Crystal	Space group	System	Theory	Remark	Highest optical phonon frequency at Γ [cm^-1]
NaGaW2O8	P-3m1	-	PBEsol	without LO-TO splitting	1014
La2NiAuGe4	Amm2	-	SevenNet-0 (machine-learned potential)	without LO-TO splitting	243
Zr2VSi2	P4/mbm	-	PET-OMat-S (machine-learned potential)	without LO-TO splitting	436
CuBiTe3	Cmc2_1	-	PBEsol	without LO-TO splitting	187
Co6PdRu	Pmm2	-	PET-OMat-S (machine-learned potential)	without LO-TO splitting	286
NaBBr4	Cmcm	-	PET-MAD-S 1.6 (machine-learned potential)	without LO-TO splitting	597
TaMoCo	P3m1	-	MACE-MPA-0 (machine-learned potential)	without LO-TO splitting	196
chalcopyrite AgAlSe2	I-42d	-	PBEsol	without LO-TO splitting	353
MoRu4Cu	I422	-	PET-OMat-S (machine-learned potential)	without LO-TO splitting	337
TaCo8	I4/mmm	-	EAM (force field)	without LO-TO splitting	270
rock salt YTe	Fm-3m	-	SOGGA11	without LO-TO splitting	171
ScPtAu2	P4/mmm	-	PBEsol	without LO-TO splitting	216
UBi2O6	P-3m1	under biaxial strain of +1.5% in the (0001) plane, other dimensions fixed	r2SCAN	without LO-TO splitting	635
tetragonal CaTiO3 perovskite	-	under uniaxial strain of +0.75% in the [110] direction	PBEsol	without LO-TO splitting	826
β-tetrathiafulvalene (C6H4S4)	-	P = 1 GPa	rVV10	without LO-TO splitting	3151
PdTl2F6	P-3m1	-	PBEsol	without LO-TO splitting	550
K2H2Te	C2/c	-	AM05	without LO-TO splitting	3912
Pd6AuCu2Sn3	Pmmm	-1.5% biaxial strain in the (010) plane	PBEsol	without LO-TO splitting	211
PbSnZnSe3	P2_1/m	-	SevenNet-0 (machine-learned potential)	without LO-TO splitting	171
SiSn	P63mc	+3% biaxial strain in the (0001) plane	GFN1-xTB (tight binding)	without LO-TO splitting	340
RbCl3	R-3m	-	PBEsol	without LO-TO splitting	273
Pd2CuGa	P4/mmm	+0.8% biaxial strain in the (001) plane	r2SCAN	without LO-TO splitting	222
HfMnSe4	C2/m	-	rVV10	without LO-TO splitting	239
C10H2Cl2O2S2	P2_1/c	P = 2 GPa	r2SCAN+D3(BJ)	without LO-TO splitting	3266
Ba2WAgO6	C2/m	-	PET-OMat-S (machine-learned potential)	without LO-TO splitting	757
Au2ZnSiS4	I-4	-	PBEsol	without LO-TO splitting	468
FeRu3	I4/mmm	-	SevenNet-l3i5 (machine-learned potential)	not the ground state; without LO-TO splitting	221
LuCuMgAs2	P3m1	-	PET-MAD-S 1.6 (machine-learned potential)	without LO-TO splitting	309
ordered Ge0.875Si0.125	P-4m2	under uniaxial strain of -1% in the [100] direction	Tersoff (force field)	without LO-TO splitting	434
PuSi3	Pm-3m	-	PBEsol	not the ground state; without LO-TO splitting	298
K4Cu2PSb	Amm2	-	PET-OMat-S (machine-learned potential)	without LO-TO splitting	342
Ca3In	Cmcm	-	MACE-MPA-0 (machine-learned potential)	without LO-TO splitting	157